spinel CdAl₂S₄ by LDA => lattice constant a 10.17 Å [observed: a = 10.24 Å (spinel, metastable high-pressure phase)]
Hf3ZrS5Se3 (space group Pm), sheet, 2 layers by PET-MAD-S 1.6+D3(BJ) (machine-learned potential) => cleavage energy 0.35 J/m2
TaSiAs (space group P4/nmm), (100) surface, 7.0 Å film by LDA => work function 4.61 eV
gallium selenide GaSe, Sn_{Ga} defect in a sheet, on 1 of 18 sublattice sites by LDA => work function 4.13 eV